Calculated properties

crystal & space group & system & method & remark & result \\
\hline
θ-Al2O3 & C2/m & N_O–F_O complex, charge -1, spin 1/2, on the O site with 3 Al at a mean 1.83 Å and the O site with 4 Al at a mean 1.93 Å, about C1 symmetry, nucleus: O with 4 Al at 1.80 to 1.98 Å, 1.8 Å from the atom with the most spin & DD-PBE0 on HSE06 geometries & this charge is never the stable one & isotropic hyperfine interaction with the oxygen-17 nucleus -73.5 MHz; A_dip(¹⁷O) (A∥ = A_iso + 2A_dip) -4.95 MHz; ¹⁷O nuclear quadrupole coupling e²Qq/h -0.35 MHz; N↑ − N↓ in the atom's Voronoi cell 0.046 electrons \\
diamond cubic Si & Fd-3m & Au_Si–Al_Si complex, in its lowest form at each charge & hybrid DFT (HSE06) & - & ΔV_rel (q = -1, EF = EV) 7.1 Å3; relaxation volume for q = -1, EF at the CBM 9.9 Å3; lowest (most negative or least positive) strain derivative of the formation energy among defect orientations, (001) biaxial tension, charge state -1, Fermi level at the valence band maximum -97 meV/%; (dE_f/dε_∥)_max over orientations, (001) biaxial strain, tension positive, q = -1, EF = E_VBM -33 meV/%; strain sensitivity of the defect formation energy under [110] uniaxial tensile stress, signed minimum over orientations (q = -1, Fermi level at VBM) -124 meV/%; strain coefficient of the formation energy (tension positive) for uniaxial loading along [110] with free lateral relaxation, most positive over orientations, charge -1, Fermi level at EV 33 meV/% \\
Cl-covered Ge(110) & - & reaction GeCl2(g) + Cl* → GeCl3* (insertion in a surface bond) at a surface Ge atom, 1.36 nm² cell & HSE06-D3(BJ)//r2SCAN+rVV10 & not checked against measurements; includes the strain of a crowded layer & Ea from the adsorbed state 1.16 eV; apparent activation energy (TS relative to the separated reactants) 0.67 eV; activation energy for the back reaction 0.16 eV; energetic span δE, max(Ej − Ei) with state j after state i 1.16 eV \\
TaN & P-62m & Pt_i & PBEsol on r2SCAN geometries & not checked against measurements; may not be converged with the cell's size; it pushes an atom of N off its site & E_sol(Pt) vs. bulk Pt 7.65 eV \\
CH2CHCH(CH2)O* + O* → CH2CCH(CH2)O* + OH* on Rh(100) & - & - & rev-vdW-DF2 & not checked against measurements & ΔE_rxn (species adsorbed separately) 0.16 eV \\
amorphous multicomponent oxide with In, Ga and Zn cations in a mole ratio of 1:2:1 & - & In atom (bonded to 6 O; 3.38 Å from the defect) at an O vacancy with two H 2.2 and 4.7 Å away (charge +2; as one H on metal and a hydroxyl; the missing O was bonded to 2 In, 1 Ga and 1 Zn; the metals nearest to the vacant site are Zn at 2.0 Å, Ga at 2.1 Å, In at 2.5 Å, In at 2.9 Å and Ga at 3.2 Å) & HSE06 on r2SCAN geometries & such values missed their lab check, which had only other elements; a learned potential made the glass; the sign means little, as η is near 1 & C_Q (e²qQ/h) of ¹¹⁵In -165 MHz \\
Al(111) (clean) & - & band of the antisymmetric C-H stretch of CH3 bonded to Si (6 modes per cell) at the reacting site before the step SiMe3* → SiMe2* + Me* (earlier: SiMe3(NMe2) dissociates at its bond to NMe2), 1.1 nm² cell & r2SCAN+rVV10 & such values missed their lab check in r2SCAN+rVV10 & intensity-weighted mean harmonic frequency 3067 1/cm; Morse-estimated fundamental ν01 2936 1/cm; harmonic frequency with H replaced by D 2268 1/cm \\
amorphous In-Ga mixed oxide with a molar In-to-Ga ratio of 2:1 & - & O atom (bonded to 3 In and 1 Ga; 3.59 Å from the defect) at interstitial H (charge +1; as a hydroxyl; nearest metals In at 2.5 Å, In at 2.6 Å, In at 2.8 Å, Ga at 2.9 Å and In at 3.0 Å) & HSE06 on r2SCAN geometries & such values missed their lab check; a learned potential made the glass; includes a lasting rearrangement of the glass & oxygen-17 quadrupolar coupling C_Q 1.65 MHz \\
the reaction Hf(CpH)Cl* → HfCl* + CpH* on Hf/N-terminated HfN(100) & - & - & harmonic transition-state theory on RPBE//rev-vdW-DF2 & DFT didn't follow the whole path & log10 k_fwd (s⁻¹) at 200 °C -6.8; log10 k_fwd (s⁻¹) at 300 °C -3.4; log10 k_fwd (s⁻¹) at 400 °C -1.0; 300 °C reverse rate constant per site at unit coverages, log10(k/s⁻¹) 7.7 \\
wurtzite AlN & - & H_i–B_Al complex, net spin 0 μB at charge +1 and 1 μB at charge 0 & hybrid DFT (HSE06) & one charge is never the lowest (negative U) & ΔQ in the one-dimensional configuration coordinate diagram (+1/0) 1.17 amu^½ Å; max. atomic displacement, +1/0 0.18 angstrom \\
cubic Y2O3 & - & H_i–N_O complex, charge +1, spin 1/2, about C1 symmetry, nucleus: O with 4 Y at 2.17 to 2.35 Å, 4.6 Å from the atom with the most spin & r2SCAN on HSE06 geometries & this charge is never the stable one; in a test radical the isotropic part was over 25% off the all-electron value & isotropic hyperfine interaction with the oxygen-17 nucleus -2.95 MHz; A_dip(¹⁷O) (A∥ = A_iso + 2A_dip) -2.79 MHz \\
gas-phase SiH2Cl2 activation by Pt(CH3)2(CO) through oxidative addition to yield PtH(SiHCl2)(CH3)2(CO) & - & - & ωB97M-V//ωB97X-D3(BJ) & this method missed its lab check on transition metals' reaction enthalpies; the bond is only partly broken in the product & reaction enthalpy ΔHr (298 K) -90.1 kJ/mol; ΔGr at 1 bar and 100 °C -23.8 kJ/mol; ΔGr at 1 bar and 200 °C -5.5 kJ/mol; ΔGr at 1 bar and 300 °C 12.8 kJ/mol; ΔGr at 1 bar and 400 °C 30.9 kJ/mol \\
amorphous In-Ga-Zn oxide (In:Ga:Zn = 1:4:1) & - & metal with a share of the trapped electrons at an O vacancy holding one H (charge -1; with two electrons trapped on metals) & r2SCAN ΔSCF & not checked against measurements; a learned potential made the glass; without the cell's charged background, about 0.2 eV higher per unit of positive charge; some sites may ionize in a larger cell; some sites include a lasting rearrangement of the glass; most sites are probably less stable than at charge +1 & minimum In 3d core-level binding-energy shift over 11 In sites (relative to the In mean in the defect-free film) -1.40 eV; In 3d core-level binding energy shift relative to the In average in the defect-free film (maximum over 11 sites where the atom is In) 0.08 eV; average In 3d chemical shift for indium bonded to 4 O (5 sites, relative to the mean indium binding energy in the defect-free film) -0.36 eV; average In 3d chemical shift for indium bonded to 5 O (3 sites, relative to the mean indium binding energy in the defect-free film) -0.88 eV; average Zn 2p chemical shift at 4 zinc sites from the mean zinc binding energy in the defect-free film -0.04 eV; minimum Zn 2p core-level binding-energy shift over 4 Zn sites (relative to the Zn mean in the defect-free film) -0.51 eV \\
OH-terminated α-cristobalite SiO2(101) with 4.9 OH nm⁻² as single silanols & - & reaction O-H* + GeCl4 + MeNH2 → O-GeCl3* + MeNH2·HCl (first ligand exchange), 1.63 nm² cell & rev-vdW-DF2//r2SCAN+rVV10 & not checked against measurements & joint adsorption energy of both molecules before reaction, negative if bound -1.33 eV; ΔE from infinitely separated reactants to infinitely separated products -0.42 eV; reaction energy at the best site found, after byproduct desorption and relative to the separated reactants -0.52 eV; energy of reaction with all products still adsorbed, relative to the isolated reactants -1.74 eV; desorption energy E_des of the gaseous product 1.32 eV \\
product complex of the gas-phase abstraction Rh(MeCp)(chd) + F → Rh(cyclo[CH2CHCHCHCHCH])(MeCp) + HF & - & doublet; chd: 1,3-cyclohexadiene & PBE0-D3(BJ)//ωB97X-D3(BJ) & not checked against measurements & relative enthalpy ΔH at 298 K (isolated reactants taken as zero) -244.7 kJ/mol \\
amorphous multicomponent oxide with In, Ga and Zn cations in a mole ratio of 1:1:4 & - & Zn atom (bonded to 4 O; 2.68 Å from the defect) at an O vacancy with one H 3.6 Å away (charge -1; as H on metal; the missing O was bonded to 2 In and 2 Zn; the metals nearest to the vacant site are In at 1.8 Å, In at 2.1 Å, Zn at 2.3 Å, Zn at 2.4 Å and In at 3.5 Å) & HSE06 on r2SCAN geometries & such values missed their lab check; a learned potential made the glass; it may ionize in a larger cell; metals trap two of the electrons, and in HSE06 such forms are almost never as stable as charge +1; the sign means little, as η is near 1 & ⁶⁷Zn quadrupolar coupling constant C_Q -20.9 MHz \\